According to RPBE on rescaled rev-vdW-DF2 geometries, Ga substituting for one Ni atom at a depth of 3.3 Å in Ni/Si-terminated NiSi(010) (b < a < c setting) (remark: the same calculation in rev-vdW-DF2 missed its lab check on pure metals) has an E_f(Ga_Ni) vs. GaH3(g) − 3/2 H2(g) and FM solid Ni of 1.14 eV and an impurity segregation energy, E(this site) − E(same site type 5.0 Å deep) of -0.08 eV. At the rev-vdW-DF2 level, a substitutional H atom in the top layer of Al(111) (vacancy formation included, H at the side of the vacancy) (remark: this method missed its lab check on pure metals) shows a substitution energy of H for Al, H from gaseous ½ H2, Al returned to solid Al of 0.40 eV and an impurity segregation energy, E(this site) − E(same site type 4.7 Å deep) of -0.50 eV. According to rev-vdW-DF2, substitutional Nb at a top-layer Ni site of the Ni-terminated δ-Ni2Si(100) surface (b < a < c setting) (remark: this method missed its lab check on pure metals; the clean slab may be magnetic) has an E_sub (Nb from Nb(s), Ni to FM Ni(s)) of 1.13 eV. At the r2SCAN+rVV10 on rescaled rev-vdW-DF2 geometries level, Si-terminated MnP-type RhSi(011) with Nb substituted for one Rh atom 3.3 Å below the surface (b < a < c setting) (remark: the same calculation in rev-vdW-DF2 missed its lab check on pure metals) shows an E_sub (Nb replacing Rh, solid Nb and Rh as references) of 1.77 eV. At the r2SCAN meta-GGA level, K on Ti's site in amorphous Ti38B25N37 (mean over sites) (remark: not checked against measurements; a learned potential made the glass) shows a site-substitution energy against elemental bulk K and Ti of 4.10 eV. According to RPBE on rescaled rev-vdW-DF2 geometries, substitutional Hf on a top-layer site of the ferromagnetic Ni(100) surface (remark: the same calculation in rev-vdW-DF2 missed its lab check on pure metals) has an E_sub (Hf from Hf(s), Ni to FM Ni(s)) of -1.59 eV and an impurity segregation energy, E(this site) − E(same site type 5.2 Å deep) of -0.44 eV. At the r2SCAN+rVV10 on rescaled rev-vdW-DF2 geometries level, Ga in place of one Si atom 5.1 Å below the Si/Ti-terminated Ti5Si3(0001) surface (remark: the same calculation in rev-vdW-DF2 missed its lab check on pure metals; the slab may have a lower magnetic state) shows a reaction energy of Ga-for-Si substitution by GaH3 gas, with 3/2 H2(g) and solid Si as by-products of -0.75 eV. According to RPBE on rescaled rev-vdW-DF2 geometries, substitutional Ti on the Si site 5.0 Å beneath the Si/Ti-terminated (210) surface of TiSi (cell axes ordered b < c < a) (remark: the same calculation in rev-vdW-DF2 missed its lab check on pure metals) has an E_sub (Ti replacing Si, solid Ti and Si as references) of 2.63 eV. According to BEEF-vdW on rescaled rev-vdW-DF2 geometries, substitutional Ta at a top-layer Si site of Co/Si-terminated CoSi2(110) (remark: the same calculation in rev-vdW-DF2 missed its lab check on pure metals) has an E_sub (Ta replacing Si, solid Ta and Si as references) of 1.06 eV and an impurity segregation energy, E(this site) − E(same site type 3.8 Å deep) of 0.52 eV. At the rev-vdW-DF2 level, Hf on one Si site 0.3 Å below the Si-terminated C49-TiSi2(021) surface (a < c < b setting) (remark: this method missed its lab check on pure metals; the real surface would probably be partly covered by its own adatoms) shows an E_sub (Hf replacing Si, solid Hf and Si as references) of 0.82 eV and an impurity segregation energy, E(this site) − E(same site type 5.1 Å deep) of -1.07 eV. According to r2SCAN+rVV10 on rescaled rev-vdW-DF2 geometries, Nb substituting for one Si atom at a depth of 5.1 Å in Si-terminated PtSi(011) (b < a < c setting) (remark: the same calculation in rev-vdW-DF2 missed its lab check on pure metals) has an E_sub (Nb replacing Si, solid Nb and Si as references) of 1.93 eV. According to r2SCAN+rVV10 on rescaled rev-vdW-DF2 geometries, In in place of one Sc atom 4.8 Å below the Sc-terminated ScSi(010) surface (axes c < a < b) (remark: the same calculation in rev-vdW-DF2 missed its lab check on pure metals) has a reaction energy of In-for-Sc substitution by InH3 gas, with 3/2 H2(g) and solid Sc as by-products of 0.91 eV.